When RuFeIr4 (Pmmm) is calculated with PBEsol+DMFT, the largest long-lived d-shell local moment in the paramagnetic state is 1.104 μB, the largest unscreened (instantaneous) d-shell local moment is 2.124 μB and the quasiparticle mass renormalization is 1.544.

We ran DFT-PBEsol on Na2Li2TaO4 (C2/m) and found that its theoretical E_gap is 0.0 eV.

We ran DFT-PBEsol on a nanosheet of cadmium dibromide (CdBr2) (uniaxial strain ε_yy = +2%, y in-plane and ⊥ shortest lattice vector) and found that its strain-induced change in total energy is 1.277 meV per atom and its σ_2D (uniaxial, tensile positive) is 0.495 N/m.

When BaSrCa2S8 (P422) is calculated with M08-SO, the theoretical E_gap is 4.1 eV.

When BaCdZn2 (R3m) is calculated with DFT-PBEsol, the density of states within about 0.2 eV of the Fermi energy is 0.739 states/eV per atom, the avg. Fermi velocity v_F is 4.139 10⁵ m/s, the polycrystalline shear modulus in the Voigt-Reuss-Hill approximation is 17.02 GPa, the Hill-averaged Young's modulus is 44.61 GPa, the C11 is 80.32 GPa and the C12 is 27.10 GPa.

When Sc2MnAgC (P4/mmm) is calculated with DFT (LDA) (remark: not the ground state; doubtful), the bulk modulus is 148 GPa.

When CdHgSSe (Pmm2) is calculated with TM, the theoretical minimum direct band gap is 0.169 eV.

When Pt4ZrSTe9 (Cm) is calculated with r2SCAN+rVV10, the crystal density is 8.811 g/cm³, the mean distance to the closest neighbouring atom is 2.647 Å, the lattice constant a is 23.37 Å, the lattice parameter b is 3.953 Å, the c is 8.900 Å and the β (conventional cell) is 109.8 °.